Computed values

1. hydroxyl-covered monoclinic HfO2(001) with 7.6 bridged OH groups per nm², loss peak (mostly the O-H stretch of hydrogen-bonded OH bonded to two Hf) in the infrared difference spectrum (after less before, reacting groups only, field normal to the surface, 20 cm-1 line width) of the step O-H* + HfCl4 → O-HfCl3* + HCl, 1.1 nm² cell: r²SCAN+rVV10 (remark: not checked against measurements; the product may have lower forms) IR intensity loss per cell (equivalent single line of the same peak height) 12 km/mol
2. β-Si3N4(0001) with 6.0 NH2 and 6.0 NH per nm², loss peak (mostly the bend of NH bonded to two Si) in the infrared difference spectrum (after less before, reacting groups only, field normal to the surface, 20 cm-1 line width) of the step Mo(CO)6 → Mo(CO)5* + CO, 1.5 nm² cell: r²SCAN+rVV10 (remark: not checked against measurements; the product may have lower forms) IR intensity loss per cell (equivalent single line of the same peak height) 20 km/mol
3. amorphous SiO2 with 4.1 OH per nm², loss peak (mostly the rock of CH3 bonded to N) in the infrared difference spectrum (after less before, reacting groups only, field normal to the surface, 20 cm-1 line width) of the step O-H* + O-SiMe2(NMe2)* → (O)2SiMe2* + HNMe2 (earlier: SiMe2(NMe2)2 binds at O-H and loses NMe2 as HNMe2), 1.5 nm² cell: r²SCAN+rVV10 (remark: not checked against measurements; one small patch, and a learned potential made the glass; the product may have lower forms) IR intensity loss per cell (equivalent single line of the same peak height) 44 km/mol
4. bare Ru(0001), loss peak (mostly the antisymmetric C-H stretch of CH3 bonded to Si) in the infrared difference spectrum (after less before, reacting groups only, field normal to the surface, 20 cm-1 line width) of the step Cl* + SiMe3* → SiMe3Cl (earlier: SiMe3Cl dissociates at its bond to Cl), 1.0 nm² cell: r²SCAN+rVV10 (remark: not checked against measurements; the product may have lower forms) IR intensity loss per cell (equivalent single line of the same peak height) 3.5 km/mol